[r2SCAN on r2SCAN+rVV10 geometries] isolated slab with 6 metal-atom layers built from bulk ferroelectric Pca21 HfO₂ in the (010) orientation, polar axis along c, 3 H₂O adsorbed on each surface per 26 Å² cell (remark: not checked against measurements): excess energy over the bulk monoclinic (P21/c) polymorph and free H₂O molecules at 0 K = -82.3 meV per cation, relative energy of the parent bulk polymorph, referenced to bulk monoclinic P21/c = 61.7 meV per cation
[r2SCAN on r2SCAN+rVV10 geometries] free-standing Hf₀.₅Zr₀.₅O₂ slab (parent phase: antipolar orthorhombic Pbca, orientation: (010), cation layers: 6), indexed using lattice parameters 10.0, 5.2 and 5.1 Å, alternating planes of hafnium and zirconium, uptake of 5 H₂O per 51 Å² cell on each face (remark: not checked against measurements): excess energy over the bulk monoclinic (P21/c) polymorph and free H₂O molecules at 0 K = -34.9 meV per cation, relative energy of the parent bulk polymorph, referenced to bulk monoclinic P21/c = 40.9 meV per cation